- V$_3$CuN (space group Pm$\bar{3}$m): DFT-HSE06 DOS within ~0.2 eV of E$_F$ 0.603 states/eV per atom
- KLaAs (space group Imm2), at p = 4 GPa: DFT-PBEsol DOS within ~0.2 eV of E$_F$ 0.597 states/eV per atom
- zinc nitride (Zn$_3$N$_2$) (space group Fmmm), -3.6% [001] uniaxial strain: DFT-r2SCAN DOS within ~0.2 eV of E$_F$ 0.049 states/eV per atom, axial stress under uniaxial loading (tensile positive) -11.91 GPa
- Ta4Au (space group I4/m): DFT-r2SCAN DOS within ~0.2 eV of E$_F$ 0.822 states/eV per atom
- Fe$_3$GeO$_4$ (space group I$\bar{4}$2m), at the lattice parameters of Cu$_3$GeO$_4$: DFT-HSE06 DOS within ~0.2 eV of E$_F$ 0.220 states/eV per atom, spin polarization around the Fermi energy -75.47 %, largest on-site spin moment 3.319 μ_B
- Ti$_2$Ta$_2$N$_3$ (space group I4/mmm): DFT-r2SCAN DOS within ~0.2 eV of E$_F$ 0.475 states/eV per atom
- Y$_4$PdAu$_2$Zn (space group R$\bar{3}$m): DFT-PBEsol DOS within ~0.2 eV of E$_F$ 0.607 states/eV per atom
- HfTa (space group Pm$\bar{3}$m), (001)-plane biaxial strain: -2.25%: DFT-HSE06 DOS within ~0.2 eV of E$_F$ 1.494 states/eV per atom, Fermi velocity averaged over the Fermi surface 4.713 10⁵ m/s, half-trace of the in-plane stress tensor (compression negative) 2.450 GPa
- W$_2$Co$_3$Al$_3$ (space group P4mm), at the lattice parameters of Ti$_2$Co$_3$Al$_3$: AM05 DOS within ~0.2 eV of E$_F$ 0.835 states/eV per atom
- FeCoPCl (space group Pmm2), at the lattice parameters of FeCoPBr: DFT-r2SCAN DOS within ~0.2 eV of E$_F$ 0.654 states/eV per atom, Fermi velocity averaged over the Fermi surface 2.269 10⁵ m/s
- CdAg$_3$ (space group P6$_3$/mmc), +1.5% biaxial (0001) strain at constant perpendicular cell length: DFT-PBEsol DOS within ~0.2 eV of E$_F$ 0.257 states/eV per atom, strain-induced change in total energy 5.092 meV per atom, half-trace of the in-plane stress tensor (compression negative) 3.203 GPa
- ordered NiGe$_{0.4}$Si$_{0.6}$ (space group P2/m), at p = 4.5 GPa: DFT-PBEsol DOS within ~0.2 eV of E$_F$ 0.412 states/eV per atom
- Y2OsPt3Si4 (space group P-4m2), -1.2% biaxial strain in the (001) plane: vdW-DF DOS within ~0.2 eV of E$_F$ 0.330 states/eV per atom
- Ti$_2$NbGe$_2$ (space group P4/mbm): HLE17 DOS within ~0.2 eV of E$_F$ 0.619 states/eV per atom
- Ti2PdNi3Al2 (space group P3m1): DFT (LDA) (remark: doubtful: the average over energy may be far from the value at the Fermi level itself, and can even change the other way) DOS within ~0.2 eV of E$_F$ 0.726 states/eV per atom
- TaTi$_2$Se$_4$Te$_2$ (space group P3m1), (0001)-plane biaxial strain: +1%: rMS-RPBEl (remark: doubtful: the average over energy may be far from the value at the Fermi level itself, and can even change the other way) DOS within ~0.2 eV of E$_F$ 0.699 states/eV per atom
- VHf$_2$TaSi$_4$ (space group Pmmm), at p = 12 GPa: DFT-r2SCAN DOS within ~0.2 eV of E$_F$ 0.418 states/eV per atom
- Sc4Zr2Al2SiC (space group I4/mmm), -3.6% uniaxial strain along [100], other dimensions held: DFT-r2SCAN DOS within ~0.2 eV of E$_F$ 0.440 states/eV per atom, strain-induced change in total energy 14.90 meV per atom, axial stress under uniaxial loading (tensile positive) -6.498 GPa
- Sr$_2$Cr$_2$O$_5$ (space group Pmmm), (001)-layered antiferromagnetic order: PBEsol+U+SOC (remark: doubtful) DOS within ~0.2 eV of E$_F$ 0.243 states/eV per atom, largest on-site spin moment 3.172 μ_B
- Pd2Pt6Si (space group Immm), -1.5% uniaxial strain along [010], other dimensions held: DFT-r2SCAN DOS within ~0.2 eV of E$_F$ 0.954 states/eV per atom, strain-induced change in total energy 4.057 meV per atom, axial stress under uniaxial loading (tensile positive) -6.203 GPa
- ordered Mg$_{0.5}$Zn$_{0.5}$S$_{0.75}$Te$_{0.25}$ (space group Pmmm): rev-vdW-DF2 DOS within ~0.2 eV of E$_F$ 0.102 states/eV per atom
- rutile ruthenium dioxide, (001)-plane biaxial strain: -3%: optB88-vdW DOS within ~0.2 eV of E$_F$ 0.557 states/eV per atom, strain-induced change in total energy 26.23 meV per atom, half-trace of the in-plane stress tensor (compression negative) -13.76 GPa
- RuPdSi (space group P4/nmm), on the lattice of CoPdSi: MS-PBEl DOS within ~0.2 eV of E$_F$ 0.872 states/eV per atom
- Nb3Cu (space group Pm-3n), on the lattice of Nb3Au: rSCAN DOS within ~0.2 eV of E$_F$ 1.424 states/eV per atom